Calculated properties

| formula | symmetry | case | functional | result |
|---|---|---|---|---|
| In2Ga3P2Sb3 | R3m | - | PET-MAD-S 1.6 (machine-learned potential) | E_form -0.24 eV/atom |
| lead hafnium oxide (Pb₄Hf₃O₁₀) | I4/mmm, #139 | - | GGA-PBEsol | computed bandgap 2.11 eV |
| Ti2NiZn5 | I4/mmm | -0.5% biaxial strain in the (110) plane | r2SCAN meta-GGA | unit cell dimension a 3.877 Å; cell parameter along the c axis 14.71 Å; density 7.230 g/cm3; mean distance to the closest neighbouring atom 2.606 Å; d_min(Zn–first shell) 2.572 Å; longest Zn–neighbour distance in the first coordination sphere 2.848 Å |
| rock-salt CaO | Fm-3m | -2.4% biaxial strain in the (110) plane | HLE17 | orientationally averaged effective hole mass (harmonic average) 1.056 m_0 |